Computed values

* 4H-carborundum, Cr dopant on a Si site (Cr_Si), 4H polytype, charge -1, spin 3/2, on the quasi-cubic site of Si, about Cs symmetry, nucleus: C with 3 Si at 1.82 to 1.85 Å and 1 Cr at 2.03 Å, 2.03 Å from the atom with the most spin: PBEsol on HSE06 geometries isotropic ¹³C hyperfine coupling constant -9.10 MHz, anisotropic ¹³C HFC A_aniso (A∥ = A_iso + 2A_aniso) 1.42 MHz, spin-up minus spin-down electron count in the atom's Voronoi cell 0.026 electrons